Calculations on initially bare W(110), after adsorbing 21.2 O per nm² (0.85 nm² cell) with r2SCAN+rVV10 (remark: a rebuilt layer, which a real surface needn't reach; from a provisional projection; this coverage is unstable against its neighbours, or a lower structure was missed) yield a mean ICOHP per O-W bond, added O with 3 W neighbors of -4.30 eV and an avg. O-W bond order from ICOBI, added O on 3 W of 0.53.